At the PBEsol+DMFT at 600 K with a fixed double counting level, NbCrGe [P-62m] (double counting: fixed, bands: pbesol, kelvin: 600) shows a magnetic-ion contribution to the states at the poorer edge of the DMFT gap (0 if there is no gap or a wide band sets it) of 0.00 % and an average long-lived magnetic moment of the Cr atoms from DMFT of 0.41 μ_B.